Ag6SbBi in P-6m2 was studied in PBE, where its formation energy from the elements equals 0.14 eV per atom. hexagonal Nb4P2O in P-6m2, hexagonal (pressurized to 2 GPa) was studied in PET-MAD-S 1.6 (machine-learned potential), where its volume per atom equals 15.6 Å3/atom. Pd2Si in Fm-3m was studied in PET-OMat-S (machine-learned potential), where its formation energy from the elements equals -0.64 eV per atom. Measurements on Pd2Si (P-62m) find a formation enthalpy of -240 kJ/mol (298 K). monoclinic Ga5Al3P4As4 in Cm, monoclinic was studied in r²SCAN, where its volume per atom equals 21.6 Å3/atom.